Computed values

B3LYP-D4/C-PCM with 12 explicit outer waters predicts that aqueous [ScCl2(H2O)5]⁺ (pentagonal bipyramidal, singlet) has an average scandium–chlorine bond length of 2.588 angstrom, a Sc–water bond distance (avg.) of 2.202 angstrom, a no. of H-bonds donated to outer H₂O of 9 and a total number of HBs accepted from the outer solvating waters of 4.